Calculated properties

LaGaOS2 in Pbcm, O-site vacancy
functional: r2SCAN with HSE06 band edges
remark: further charges may be stable
emission FWHM at 300 K for hole capture in charge state -2: 0.41 eV

K2HfH6 in P-62m, Ba replacing K
functional: r2SCAN with HSE06 band edges
remark: further charges may be stable
emission FWHM at 300 K for hole capture in charge state 0: 0.41 eV

LiNbO3-type zinc metastannate in R3c, Al replacing Sn
functional: r2SCAN with HSE06 band edges
emission linewidth at 300 K for electron capture by the 0 charge state: 0.63 eV

Sr3B2S6 in C2/c, Nd on Sr's site, site 8f at 0.16 0.49 0.59
functional: r2SCAN with HSE06 band edges
remark: further charges may be stable
emission FWHM at 300 K for hole capture in charge state 0: 0.34 eV

hexagonal gallium(II) sulfide, F replacing S
functional: r2SCAN+rVV10 with HSE06 band edges
emission FWHM at 300 K for hole capture in charge state 0: 0.43 eV

ZnGa2GeN4 in I-42m, Ge-site vacancy
functional: r2SCAN with HSE06 band edges
remark: further charges may be stable
emission FWHM at 300 K for hole capture in charge state 0: 0.49 eV

gallium nitride, Cu replacing Ga
functional: HSE
emission linewidth at 300 K for electron capture by the 0 charge state: 0.42 eV

PZT 50/50 in R3m, Bi replacing Pb, site 3a at 0 0 0.5
functional: HSE
emission FWHM at 300 K for hole capture in charge state 0: 0.69 eV